First-principles data

crystal & symmetry & system & functional & remark & result & measured \\
\hline
C7H3ClN2O2 & P-1 & at 1.5 GPa & rVV10 & doubtful & average electron effective mass 6.93 m_0 & - \\
MgMnCoPt & P$\bar{4}$2m, No. 111 & +1% (100) biaxial strain & PBEsol & - & electronic density of states near the Fermi level (within about 0.4 eV) 0.823 states/eV per atom; spin polarization ratio near the Fermi energy 16.93 %; largest atomic spin magnetic moment 3.134 μB; energy relative to the unstrained structure 1.330 meV/atom; ⟨σ$_∥$⟩ (tension positive) 1.504 GPa & - \\
Zr$_4$TiC$_2$Se & P$\bar{6}$m2, No. 187 & - & MACE-MPA-0 (machine-learned potential) & - & incompressibility 133 GPa & - \\
LuRu2GeSi & I4mm & on the lattice of LaRu2GeSi & PBEsol & - & electronic density of states near the Fermi level (within about 0.2 eV) 0.558 states/eV per atom & - \\
Sc$_4$GeTe$_3$ & Cmmm, No. 65 & Immm atomic arrangement with 42% mixed pairs & MACE-MPA-0 (machine-learned potential) & - & heat of formation -1.12 eV atom⁻¹ & - \\
NaSrLaBr6 & P3 & - & PET-MAD-S 1.6 (machine-learned potential) & - & incompressibility 34 GPa & - \\
K4Na2PBi & P-6m2 & - & r2SCAN & - & minimum optical phonon frequency ω$_{min}$ at the Γ point (imaginary modes negative) 47.04 1/cm & - \\
NbSnS$_2$Se$_2$ & P$\bar{3}$m1, No. 164 & - & r2SCAN-L & - & electronic density of states near the Fermi level (within about 0.2 eV) 0.378 states/eV per atom & - \\
KLa2NbO6 & C2/m & - & MS-PBEl & doubtful: it includes the strain energy of another functional's geometry & heat of formation -3.04 eV atom⁻¹ & - \\
Mg$_5$Zr$_3$ & I4/mmm, No. 139 & - & PBEsol & - & electronic density of states near the Fermi level (within about 0.2 eV) 0.991 states/eV per atom & - \\
hafnium titanate & Pm, No. 6 & in the unit cell of HfZrO$_4$ & TASK & - & calculated band-gap energy 2.95 eV & HfTiO4 (orthorhombic, Pbcn): optical gap 3.42 eV (film, as deposited, indirect allowed transition, XPS Hf:Ti 0.48:0.52, optical absorption) \\
Sn$_3$HfO$_8$ & C222, No. 21 & - & PBEsol & doubtful: two programs disagree under PBEsol & m$_h$* (harmonic average over directions) 2.882 m_0 & - \\